DFT results

Calculations on LiBaBO3 in P21/c with r²SCAN yield an effective mass of holes in the b direction of 2.0 m0, an effective mass of holes at 13° to the ab-plane normal of 2.5 m0 and a hole band mass in a direction inclined at 13° to [100] of 24 m0.
Calculations on rhombohedral TlCdSF in R-3m, no. 166 with r²SCAN+rVV10 yield a hole eff. mass (ab plane) of 4.6 m0 and a hole mass parallel to the c-axis of 0.54 m0.